Co$_2$Zn$_2$Ni$_3$ [R3m] by SevenNet-l3i5 (machine-learned potential) -> softest optical mode frequency at q = 0 (negative if unstable) 41.49 cm⁻¹
Na$_3$CaYS$_4$ [P-43m] by PET-OMat-S (machine-learned potential) -> softest optical mode frequency at q = 0 (negative if unstable) 81.06 cm⁻¹